First-principles data

Task: estimate the DFT-r2SCAN result for hexagonal Al3Ti10Sb3 [P-62m].
Answer: titanium 3d occupation number per atom 3.0, occupied Ti 3d band centre relative to EF -1.39 eV, aluminum 3p occupation number per atom 2.6, occupied Al 3p band centre relative to EF -2.25 eV, antimony 5s occupation number per atom 1.5 and occupied Sb 5s band centre relative to EF -10.59 eV

Q: What does DFT-r2SCAN give for tetragonal CuFe3Hf4 [P4/mmm]?
A: The hafnium 5d occupation number per atom is 3.2, the occupied Hf 5d band centre relative to EF is -2.30 eV, the iron 3d occupation number per atom is 6.9, the occupied Fe 3d band centre relative to EF is -1.61 eV, the copper 3d occupation number per atom is 9.6 and the occupied Cu 3d band centre relative to EF is -3.50 eV.

Q: What does DFT-r2SCAN give for monoclinic Pd3AgNa4O8 [C2/m]?
A: The heat of formation is -1.01 eV atom⁻¹.

Task: estimate the DFT-r2SCAN result for trigonal Zn2Cu2MgLa [P-3m1].
Answer: DOS(EF) 0.65 per eV per atom

Q: What does DFT-r2SCAN give for tetragonal In3MgBa [I4mm]?
A: The mean Bader effective charge QB of Ba is 1.21 e, the mean Bader effective charge QB of Mg is 1.30 e and the mean Bader effective charge QB of In is -0.84 e.

Q: What does DFT-r2SCAN give for tetragonal In3Rh4Sc [I4/mmm]?
A: The electric field gradient (EFG) Vzz at scandium nuclei is -0.13 ×10²¹ V/m², the Sc quadrupolar asymmetry parameter ηQ is 0.00, the magnitude of the Sc quadrupole coupling constant is 0.679 MHz, the highest-frequency Sc NQR line is 0.146 MHz, the electric field gradient (EFG) Vzz at rhodium nuclei is 1.68 ×10²¹ V/m² and the Rh quadrupolar asymmetry parameter ηQ is 0.72.

Q: What does DFT-r2SCAN give for tetragonal SnGa5In4 [P4/nmm]?
A: The optical reflectivity R at 450 nm is 81 %, the optical reflectivity R at 550 nm is 82 %, the optical reflectivity R at 633 nm is 83 % and the optical reflectivity R at 650 nm is 83 %.

Task: estimate the DFT-r2SCAN result for tetragonal In3MnHf4 [P4/mmm].
Answer: calculated SOC-corrected band gap 0.00 eV